Computed values

HCOOH* → CHOH* + O* on Ru(101̄5) precovered with 0.6 cymene nm⁻², 1.69 nm² cell, cymene: p-cymene by harmonic transition-state theory on RPBE//rev-vdW-DF2 (remark: an adsorbed state may be short-lived; the barrier may be far too high, as the path may not begin at the reactant's lowest pose; the search may have missed a lower arrangement of the layer) => lg(k_fwd/s⁻¹) at 200 °C 4.7, lg(k_fwd/s⁻¹) at 300 °C 6.1, lg(k_fwd/s⁻¹) at 400 °C 7.1
reactant complex of the gas-phase oxidative addition Cu(acac) + NH3 → CuH(acac)(NH2), singlet; acac: acetylacetonate by ωB97X-D3(BJ) => S − S(separated reactants) at 298 K and 1 bar -127.1 J/(mol K), Hirshfeld partial charge summed over the first reactant's atoms -0.19 e
the gas-phase ligand exchange RhHCl2 + SiH4 → RhH2Cl + SiH3Cl by ωB97M-V//ωB97X-D3(BJ) (remark: not checked against measurements; DFT didn't confirm the whole path; the saddle lies below the separated products; part of the path wasn't followed, so the barrier may be higher) => ΔH‡(298 K) from separated reactants on the singlet surface -96.0 kJ/mol
InN:Te (P63mc, [Te] = 2.0×10²¹ cm⁻³, 6.25% of N sites), periodic array of neutral dopants, at the undoped r2SCAN lattice, no spin-orbit coupling by TASK on r²SCAN geometries (remark: not checked against measurements) => Fermi level position above the CBM (pristine host, same electron density, compensating jellium) 2.095 eV
HfZrO4 (space group Pc), Ga on Hf's site next to N on O's site, polar orthorhombic phase, Hf and Zr in alternate (001) planes, charge -1, spin 1/2, on the O site with 2 Hf and 1 Zr at a mean 2.11 Å, about C1 symmetry, nucleus: Zr with 6 O at 2.02 to 2.31 Å and 1 N at 2.25 Å, 2.25 Å from the atom with the most spin by r²SCAN on HSE06 geometries (remark: this charge is never the stable one; the isotropic part is numerically unsure by about 3 MHz; the isotropic part lacks core polarization; in a test radical the isotropic part was over 25% off the all-electron value) => ⁹¹Zr Fermi contact term A_iso 10.7 MHz
SiHCl₂ adsorbed on the Ru/Si-terminated (110) facet of RuSi with CsCl-type structure at an Cl precoverage of 7.2 per nm², 0.97 nm² cell by r²SCAN+rVV10//rev-vdW-DF2 (remark: the same calculation in rev-vdW-DF2 missed its lab check on clean surfaces; the layer rearranges into a higher form than its reference, and a lower one may exist; an adsorbed state may be short-lived) => formation energy w.r.t. HCl(g) + SiH₄(g) + H₂(g) -2.15 eV, adsorption energy relative to that on the clean surface (positive = destabilized) 1.13 eV
amorphous In-Ga oxide (In:Ga = 1:2), O atom (bonded to 1 In and 2 Ga; to 2 In and 2 Ga without the defect; 3.79 Å from the defect) at an O vacancy holding one H (charge -1; as H on metal; the missing O was bonded to 3 Ga; nearest metals Ga at 2.0 Å, Ga at 2.0 Å, Ga at 2.6 Å, In at 3.2 Å and Ga at 3.3 Å) by HSE06 on r²SCAN geometries (remark: such values missed their lab check; a learned potential made the glass; metals trap two of the electrons, and in HSE06 such forms are almost never as stable as charge +1) => ¹⁷O NMR quadrupolar coupling parameter C_Q 5.05 MHz
gas-phase dissociation YH(NEtMe)2 → Y(NEtMe)2 + H by r²SCAN-D4//ωB97X-D3(BJ) (remark: not checked against measurements) => 0 K bond dissociation energy 2.97 eV
hafnium mononitride (space group Fm3̄m), Cdᵢ by PBEsol on r²SCAN geometries (remark: not checked against measurements; it pushes an atom of N off its site) => solution energy of Cd relative to bulk Cd 12.32 eV
amorphous In₂O₃ capped with amorphous HfO₂, In atom (bonded to 5 O at 2.12 to 2.31 Å; 2.9 Å from the defect's centre; 3.5 Å into the amorphous In2O3 from the interface) at an O vacancy with 2 N in place of 2 O beside it (charge +6; 0.7 Å into the amorphous In2O3 from the interface) in a stack by r²SCAN ΔSCF on HSE06 geometries (remark: atoms' shifts narrowly missed their lab check; one small model of the interface; includes a wider rearrangement of the stack; an unsure alignment; atoms move off their sites; the defect has rebonded away from its first site) => defect-induced shift in the In 3d binding energy of the same atom 1.31 eV
SiH₂Cl₂ adsorbate on delta-Ni₂Si(100) indexed with b < a < c, Ni termination, precovered with Cl at 5.7 nm⁻², 1.05 nm² cell by optB88-vdW//rev-vdW-DF2 (remark: the same calculation in rev-vdW-DF2 missed its lab check on clean surfaces; the layer rearranges into a higher form than its reference, and a lower one may exist; it may split as it lands) => adsorption energy relative to that on the clean surface (positive = destabilized) 0.52 eV
alpha-aluminium oxide, Hf(Al)–Ge(Al) center, in its lowest form at each charge by DD-r²SCAN (remark: not checked against measurements) => relaxation volume (charge state -1, electron reservoir at the VBM) 23.0 Å^3, Ω_rel for q = -1 with EF at the conduction-band minimum 14.9 Å^3
gaseous SbH2(OtBu)⁺, doublet, cation of: (tert-butoxo)dihydridoantimony by ωB97X-D3(BJ) (remark: the ion is at best metastable) => vibrational zero-point energy 3.810 eV
pristine (110) surface of rutile TiO₂, ordered monolayer of the carboxylic acid C12H22O2 (R-COOH → RCOO* + H*, R = undec-10-enyl, H* on a surface anion), 3.49 molecules per nm², 2 per cell by rev-vdW-DF2 (remark: not checked against measurements; sensitive to the slab's thickness; protons moved, so the layer isn't quite the equation's product) => ΔE_rxn per molecule (vs uncoated surface + gas, negative if favourable) -2.38 eV, ΔE_rxn per unit area (vs uncoated surface + gas, negative if exothermic) -8.3 eV/nm²
gaseous In(SiMe3)Cl2, name: dichloro(trimethylsilyl)indium by CCSD(T)//ωB97X-D3(BJ) (remark: not checked against measurements) => vertical ionisation energy (VIE) 9.57 eV, adiabatic ionisation energy 8.78 eV, vertical electron affinity 0.51 eV, EA_adiab 1.54 eV, first VDE of the corresponding monoanion 2.49 eV
amorphous Ga-Zn oxide (Ga:Zn = 1:2), O atom (bonded to 4 Zn; 3.93 Å from the defect) at interstitial H (charge -1; as H on metal; nearest metals Ga at 1.6 Å, Zn at 1.7 Å, Zn at 2.8 Å, Ga at 3.1 Å and Zn at 3.4 Å) by LAK on r²SCAN geometries (remark: such values missed their lab check; a learned potential made the glass; usually not the lowest form at this charge; includes a lasting rearrangement of the glass) => ¹⁷O NMR quadrupolar coupling parameter C_Q -1.48 MHz
4H-silicon carbide, vanadium-on-Si substitution adjacent to an As-on-Si substitution, 4H polytype, charge 0, spin 1, on the hexagonal site of Si and the quasi-cubic site of Si, about Cs symmetry, nucleus: C with 2 Si at 1.86 Å, 1 As at 1.89 Å and 1 V at 2.07 Å, 2.07 Å from the atom with the most spin by PBEsol on HSE06 geometries => isotropic ¹³C hyperfine coupling constant -13.2 MHz, b(¹³C) (where A∥ = a + 2b) 0.70 MHz, net spin within the atom's Voronoi cell 0.019 electrons
pristine Cu(111), one impact of a neutral 50 eV Ar atom, incident at 75° from the normal, on a line that passes 1.68 Å from Cu at the top and 0.98 Å from Cu at the top, slab at 0 K, depths below the host's highest atom, negative above it by r²SCAN molecular dynamics (remark: one trajectory, not a mean) => projectile depth after 25.9 fs -2.96 Å, projectile depth after 30.1 fs -2.80 Å, projectile depth after 59.7 fs -1.78 Å, projectile depth after 74.4 fs -1.65 Å, projectile depth after 85.8 fs -1.90 Å, projectile depth after 115.9 fs -3.02 Å
(100) tantalum mononitride surface (space group Fm3̄m), 15.4 Å slab, with a stepped cut in a cell of 3.11 × 6.22 Å, on one of the slab's two faces, for the Ta atom 0.28 Å below the outermost atom by r²SCAN (remark: in r2SCAN the structure is unstable, or nearly so, even before it's strained; may depend on the slab's thickness; r2SCAN probably overstates the clean faces' magnetism; the clean faces are a reconstruction, which may need heat to form; the slab has begun to turn into another phase) => net Bader charge 1.33 e, shortest Ta-N interatomic distance 2.225 Å
amorphous Si₂N₂O slab with 1.7 NH₂/nm², 3.4 OH/nm² and 3.4 NH/nm² on its surface, O atom (bonded to H and C; donating an H bond to O) of intact adsorbed hexafluoroacetylacetone (enol), coverage 0.85 per nm² by r²SCAN on r²SCAN+rVV10 geometries (remark: one small patch, and a learned potential made the glass; the surface is metastable, as it has a lower form; at best metastable, as a reacted form is lower) => ground-state Bader charge of O -1.20 e, Bader charge of O with the core hole (hole charge included) -0.92 e, Bader electrons gained by the adsorbate upon core-hole creation (overestimates the charge transfer) 0.22
reaction Ir(EtCp)(CO)2* → Ir(EtCp)(CO)* + CO* on Ir(111) precovered with 5.6 NH per nm², 1.61 nm² cell by harmonic transition-state theory on RPBE//rev-vdW-DF2 (remark: the layer has a lower arrangement that the search missed; the barrier may be too high, as the path starts above the reactants' lowest state; the layer rearranges into a higher form than its reference, and a lower one may exist; the search may have missed a lower arrangement of the layer; may be too fast, as any rise to the separated fragments isn't counted) => log10 of the reactive sticking coefficient at 300 °C, neglecting site blocking by the layer -14.5
reaction TiI₄* → TiI₃* + I* on Si-terminated C54-TiSi₂(111) precovered with 5.9 I per nm², 1.36 nm² cell by RPBE//rev-vdW-DF2 (remark: the layer has a lower arrangement that the search missed; the surface itself rearranges; only an estimate, as no saddle converged; it binds differently on the clean surface; the clean surface's value is doubtful) => ΔETS relative to the clean surface (gas-phase reference for both) 4.64 eV
the gas-phase dissociation AsMe2(OtBu)⁺ → AsMe2⁺ + OtBu by ωB97M-V//ωB97X-D3(BJ) (remark: not checked against measurements) => energy change on dissociation at 0 K 2.93 eV
NiSi (space group Pnma), dissolved Rh, rich limits set by the pure elements or spontaneous vacancies, ignoring other compounds by RPBE on r²SCAN geometries (remark: the same calculation in r2SCAN missed its lab check) => activation energy for Ni-vacancy-mediated diffusion at equilibrium under Ni-rich conditions, referenced to the most stable site 4.19 eV, Q (V_Ni mechanism, equilibrium, Si-rich, from the most stable site) 3.27 eV
InGaZnO₄ (amorphous, surface OH: 6.9 nm⁻²), gain peak (mostly the O-H stretch of hydrogen-bonded OH bonded to Al and In) in the infrared difference spectrum (after less before, reacting groups only, field normal to the surface, 20 cm-1 line width) of the step O-AlCl2* + H2O → O-AlCl(OH)* + HCl (earlier: AlCl3 monomer binds at O-H and loses Cl as HCl), 1.2 nm² cell by r²SCAN+rVV10 (remark: not checked against measurements; one small patch, and a learned potential made the glass; noisy force constants; the product may have lower forms) => IR band strength gained per cell, quoted for a single line with the same peak height 110 km/mol
H-terminated Si(110) (one H per surface Si atom), ordered monolayer of the alkyne C6H10 (Si-H* + R-C≡CH → Si-CH=CHR*, R = butyl), 3.19 molecules per nm², 2 per cell by rev-vdW-DF2 (remark: this kind of calculation missed its lab check) => height of the monolayer's topmost atom above that of the uncoated surface, excluding hydrogen atoms 5.2 Å
cubic gallium(III) arsenide, Te(As)–As(Ga) center, charge 0, spin 1/2, about C3v symmetry by HSE => summed spin population Σρ(As) 0.82 electrons, summed spin population Σρ(Ga) 0.16 electrons, summed spin population Σρ(Te) 0.02 electrons
hydroxylated hexagonal La2O3(0001), with 10.0 OH per nm², surface O atom (bonded to H and 3 La, and to Zr of the adsorbate; donating an H bond to O; 0.1 Å below the adsorbate-free surface's top heavy atom) beside the adsorbed product of the step O-Zr(NMe2)3* + H2O → O-Zr(NMe2)2(OH)* + HNMe2 (earlier: Zr(NMe2)4 binds at O-H and loses NMe2 as HNMe2), coverage 0.83 per nm² by r²SCAN ΔSCF on r²SCAN+rVV10 geometries (remark: its lab check passed, but had no case like this; one of several forms of this termination; the surface is metastable, as it has a lower form; the substrate's O line converged slowly; the product may have lower forms) => initial-state contribution to the substrate-referenced oxygen 1s binding-energy shift 0.90 eV
an adlayer of iPr-amd on Al/Cu-terminated η2-CuAl(001) (axes b < c < a), 1.48 nm² cell, iPr-amd: N,N'-diisopropylacetamidinate by rev-vdW-DF2 (remark: at best metastable in rev-vdW-DF2; may be far too high, as forms that rebuild the surface were set aside) => φ (coverage 2.7 nm⁻²) 2.63 eV, average net Bader charge on each adsorbate at 2.7 nm^-2 -0.94 e
m-HfO₂(010) sandwiched by Pt(111) electrodes, Hf atom (bonded to 5 O at 1.99 to 2.22 Å, 1 H at 2.31 Å and 1 Pt at 3.00 Å; bonded to the added H; 3.0 Å into the monoclinic HfO2(010) from the electrode's outer plane) at H on O's site (1.7 Å into the monoclinic HfO2(010) from the electrode's outer plane) in a stack by PBEsol ΔSCF on r²SCAN geometries (remark: atoms' shifts narrowly missed their lab check; one small model of the interface; the oxide's binding energies are probably too high) => ΔEB(Hf 4f) relative to HfF₄ vapor (solid referred to the Fermi level, vapor to the vacuum level) -8.93 eV
rutile SnO2 (space group P42/mnm), Cu on Sn's site, net spin 2 μB at charge -1 and 1 μB at charge -2 by HSE => mass-weighted atomic displacement between the relaxed -1 and -2 charge states 1.39 amu^½ Å, maximum displacement of any atom between the q = -1 and q = -2 geometries 0.13 Å
aqueous cleavage of the Si-C bond of Si(OH)2-CH2 in the ring Si(OH)2CH2(SiH2CH2) (a cluster model of SiC or SiCO) by OH⁻, 3 further explicit waters, etchant at 1 mol/L, associative path by ωB97M-V/SMD//B3LYP-D4 (remark: this method missed its lab check; the change with temperature is unreliable) => Gibbs free energy barrier at 80 °C (largest rise from the reactants or any preceding minimum) 56.6 kJ/mol, lg(k/s⁻¹) per bond from Eyring theory at 80 °C and c(etchant) = 1 mol/L 4.5